Calculated properties

Al3As3Ga4Sb4 (Imm2, #44); TASK; theoretical band gap: 1.32 eV
Cr4ZrSe8 (chromium zirconium selenide) (P-3m1, #164), keeping the Cr4TiSe8 lattice; r²SCAN; density of states within about 0.4 eV of the Fermi energy: 0.300 states/eV per atom; spin polarization near EF: 55.43 %; maximum atom-resolved spin moment: 3.011 μB
Cu3S3TaTe (R3m, #160); MACE-MPA-0 (machine-learned potential); arithmetic mean of the Voigt and Reuss shear moduli: 22.09 GPa; Young's modulus (Voigt–Reuss–Hill average): 53.91 GPa; single-crystal elastic constant C11: 61.66 GPa; single-crystal elastic constant C12: 14.70 GPa; single-crystal elastic constant C13: 20.99 GPa; single-crystal elastic constant C33: 52.52 GPa
stannite Cu2SiTe4Zn (I-42m, #121), uniaxially strained by -1.5% along [110]; GGA-PBEsol; V/N: 26.0 Å^3/atom